With r2SCAN molecular dynamics, we obtain for the recoil ejection of MgCl from the surface of MgO(100), initially bare, with O swapped for 2 Cl at 0.7 nm⁻² (outward-normal kick to the whole MgCl group incl. shared ligands, 4 Mg-O and 3 Cl-Mg bonds to the surface, Mg 2.45 Å below the highest atom, 1.41 nm² cell, 0 K, one trajectory, 15.18 eV recoil) a kinetic energy of MgCl along the surface normal at t = 7.74 fs of 14.31 eV, a kinetic energy of MgCl along the surface normal at t = 15.67 fs of 12.47 eV, a kinetic energy of MgCl along the surface normal at t = 23.95 fs of 10.35 eV, a kinetic energy of MgCl along the surface normal at t = 32.64 fs of 8.36 eV, a kinetic energy of MgCl along the surface normal at t = 43.32 fs of 6.37 eV and a kinetic energy of MgCl along the surface normal at t = 54.63 fs of 4.74 eV.